First-principles data

When neutral In on the Te site (next to 2 In, 1 La and 3 Sr) in monoclinic InLaSr2Te4 in P2/m, no. 10 (32-atom supercell, referenced to the pure elements) is calculated with r²SCAN, the ΔEf is 3.66 eV.
When monoclinic BiOsSe(010) in P21/c, no. 14 (12.8-Å-thick slab) is calculated with HSE, the theoretical smallest valence-to-conduction band gap at the same k-point is 0.838 eV.